An O atom (of a hydroxyl; neighbours In at 2.06 Å (which has 5 O), In at 2.12 Å (6 O); H at 0.974 Å; 0.97 Å from the defect) at interstitial H (charge -1; as a hydroxyl; nearest metals Zn at 2.2 Å, In at 2.4 Å, In at 2.6 Å, Ga at 2.7 Å and Zn at 3.2 Å) in a-InGaZnO (In:Ga:Zn = 4:1:1) was studied in HSE06 on r2SCAN geometries (remark: such values missed their lab check; a learned potential made the glass; the structure isn't a minimum in HSE06; metals trap two of the electrons, and in HSE06 such forms are almost never as stable as charge +1; includes a lasting rearrangement of the glass), where its ¹⁷O quadrupolar coupling constant C_Q equals 6.93 MHz and its EFG asymmetry parameter η equals 0.63.

Within LAK on r2SCAN geometries, an O atom (bonded to 2 In and 1 Zn; 3.05 Å from the defect) at interstitial H (charge +1; as a hydroxyl; nearest metals Zn at 2.5 Å, In at 2.8 Å, In at 2.8 Å, Ga at 3.0 Å and In at 3.1 Å) in amorphous InGaZnO4 (cooled at 270 K/ps) (remark: such values missed their lab check; a learned potential made the glass) is found to have a ¹⁷O quadrupolar coupling constant C_Q of 5.27 MHz.